First-principles data

| Crystal | Symmetry | Case | Theory | Remark | Formation energy (charge -4, Fermi level at VBM) [eV] |
|---|---|---|---|---|---|
| BaGa2Si2O8 | C2/c | Si vacancy, site 8f at 0.08 0.36 0.52, in the growth that favours it most | r2SCAN with HSE06 band edges | further charges may be stable | 21.12 |